1. CoNiAl2 [Pmma, orthorhombic]: PBE calculated band gap Eg 0.00 eV
2. (100)-oriented ordered Sn0.5Ge0.5O2 surface [Cmmm, orthorhombic], film 9.7 angstroms in thickness: WC ionization potential (IP) 7.66 eV
3. AlBN2, (11-20) surface slab, slab thickness of about 7 Å, surface indexed in the ordered cell: optB88-vdW ionization potential (IP) 5.21 eV
4. γ-Ba4Ta2O9 [P63/m, hexagonal], Ti substituting for Ta, 1 out of 4: PBEsol largest local magnetic moment (spin contribution) 0.170 μ_B
5. MgHg2 [I4/mmm], (100) surface, 9.8 Å film: LDA (remark: doubtful: it includes the strain energy of another functional's geometry) γ_surf 0.79 J m⁻²
6. PtSSe [P21/m, monoclinic], two-dimensional crystal, layer number N = 1: LDA ionization potential (IP) 6.08 eV
7. (010)-oriented ordered Hf0.5Zr0.5O2 surface [P21/m, monoclinic], film 3.6 angstroms in thickness: PBE0@PBE electron affinity χ 1.47 eV
8. (001)-oriented rock-salt MnO surface [Fm-3m, cubic], film 17.4 angstroms in thickness: PET-OMat-S (machine-learned potential) (remark: not the ground state) γ_surf 0.54 J m⁻²
9. ordered Sc0.6Al0.4N [R-3m, rhombohedral], neutral Sc vacancy (site 2 of 2), 40-atom supercell: PBEsol (remark: doubtful: the moment doesn't fit the electron count, so bands are partly filled on this k-mesh) total spin moment ms of the cell 1.426 μ_B, largest local magnetic moment (spin contribution) 0.139 μ_B
10. ordered In0.1Ga0.5Al0.4Sb [Pm, monoclinic]: PBEsol ρ_calc 5.046 g/cc, mean nearest-neighbour distance 2.659 Å, lattice parameter a 7.550 Å, unit cell dimension b 4.384 Å, c 17.96 Å, angle β between the conventional lattice vectors a and c 97.93 deg
11. SnMoO5 [Pmc21, orthorhombic]: PBEsol average electron effective mass 1.41 mₑ
12. ZrSe2, sheet: PW91 calculated band gap Eg 0.43 eV
13. (110)-oriented cubic BP surface, film 11.3 angstroms in thickness: HSE06@PBE ionization potential (IP) 5.99 eV
14. ordered W0.5Mo0.5S1.5Se0.5 [Cm, monoclinic], two-dimensional crystal, layer number N = 1: HSE06@PBE (remark: doubtful) electron affinity χ 3.87 eV
15. ordered Si0.5Ge0.5O2 [C2221, orthorhombic]: r2SCAN ρ_calc 3.181 g/cc, mean nearest-neighbour distance 1.640 Å, lattice parameter a 7.035 Å, unit cell dimension b 7.043 Å, c 6.941 Å, mean interatomic distance between silicon and its 4 nearest neighbouring atoms 1.621 Å
16. Li4AgCl5 [R-3m], Hg substituting for Li (site 2 of 2), 1 in 12: mBJ total spin moment ms of the cell 1 μ_B, largest local magnetic moment (spin contribution) 0.419 μ_B